A surface Ni atom (bonded to H and 4 Si, and to Si of the adsorbate; 0.2 Å above the adsorbate-free surface's top heavy atom) beside intact adsorbed SiH3(NEt2) on bare, unpassivated NiSi(010) (space group No. 62, Pnma setting, b shortest) (adsorbed at an areal density of 0.89/nm²) was studied in r2SCAN ΔSCF on r2SCAN+rVV10 geometries (remark: its lab check passed, but had no case like this; the thin slab distorts; the surface is metastable, as it has a lower form; its calibration, in a metal, may not carry over), where its binding energy of the Ni 2p3/2 photoemission line (zero at the Fermi level, calibrated using one measured line) equals 853.77 eV. Within PBEsol ΔSCF on r2SCAN+rVV10 geometries, a surface Ni atom (bonded to 9 Ni, and to O and C of the adsorbate; 0.1 Å above the adsorbate-free surface's top heavy atom; one of 2 alike) beside reacted Mo(CO)6 (split into C5MoO5 (on Ni) and CO (on Ni)) on bare (111)-oriented nickel surface (adsorbed at an areal density of 1.20/nm²) (remark: its lab check passed, but had no case like this; its calibration, in a metal, may not carry over; other products may be lower; about the mean of a spin-split line) is found to have a binding energy of the Ni 2p3/2 photoemission line (zero at the Fermi level, calibrated using one measured line) of 851.87 eV.